DFT results

compound & symmetry & theory & result & observed \\
\hline
InGeSe & R$\bar{3}$m & DD-RSH-CAM with spin-orbit coupling & theoretical excess of the least direct gap over the band gap by DD-RSH-CAM 0.00 eV & - \\
scheelite-type PbWO4 & I41/a & r2SCAN+rVV10 & density 8.52 g/cm³; energy above competing phases -74 meV/atom; cohesive energy 5.92 eV/atom & density 8.23 g/cm³ (tetragonal) \\